Simulation summary

compound; space group; case; method; inelastic lifetime τ of 2 eV electrons in the G0W0 approximation [fs]; electron IMFP at 2 eV (G0W0) [nm]; G0W0 hole lifetime at 2 eV [fs]; inelastic mean free path (IMFP) of 2 eV holes from G₀W₀ [nm]; electron IMFP at 5 eV (G0W0) [nm]
Ni2Sc3; P4/mbm; start: r²SCAN; G0W0@r2SCAN; 2.68; 0.7; 6.5; 0.6; 0.2
TiTa3; Immm; start: r²SCAN; G0W0@r2SCAN; 4.3; 2.6; 2.3; 1.0; 0.5